When a substitutional phosphorus impurity at the selenium site (site 2 of 6) in a sheet of Bi₂ScSbSe₆ (1 out of 24) is calculated with DFT (r2SCAN) (remark: doubtful), the electron work function is 6.01 eV.
We ran DFT (PBEsol) on the (110) facet of Mg₄ZnSn₃ intermetallic (P4/mmm) (11.3 Å thick) and found that its electron work function is 3.92 eV.
When the (110) facet of La₃ZnIn₂ intermetallic (P4/mmm) (10.6 Å thick) is calculated with vdW-DF3-opt1, the electron work function is 3.14 eV.
When the (001) surface of TaNbGe (Pnma) (12.7 Å film) is calculated with BEEF-vdW, the electron work function is 4.47 eV.
When a (111) slab of tantalum dihydride (TaH₂) (≈10-Å-thick layer) is calculated with DFT (r2SCAN), the electron work function is 4.07 eV.
We ran DFT (r2SCAN) on the (101) facet of Sc₅CuZn₄ intermetallic (P4/mmm) (9.6 Å thick) and found that its electron work function is 3.59 eV.
When the (101) facet of ZrTaC₂ (zirconium tantalum carbide) (P4/nmm) (9.1 Å thick) is calculated with r2SCAN+SOC, the electron work function is 3.94 eV.
When the (112̄0) facet of LaYP₂ (lanthanum yttrium phosphide) (R3̄m) (10.2 Å thick) is calculated with DFT (r2SCAN), the electron work function is 3.53 eV.
We ran HISS on a (100) slab of dinickel silicide (Ni₂Si) (about 8 Å thick, with cobalt in place of the outermost nickel) (remark: doubtful) and found that its electron work function is 4.74 eV.
When the neutral titanium vacancy in a sheet of Hf₂TiS₆ (hafnium titanium sulfide) (supercell of 36 atoms) is calculated with r2SCAN+D3(BJ) (remark: doubtful), the electron work function is 6.78 eV.
When the (101) facet of RuPt₅Pd₄ intermetallic (P4/mmm) (10.8 Å thick) is calculated with N12, the electron work function is 4.73 eV.
We ran vdW-DF-cx on a (110) slab of La₄Sc intermetallic (~8 Å slab cut parallel to {100} of the cubic parent structure, with Lu occupying the outermost La sites) and found that its electron work function is 2.21 eV.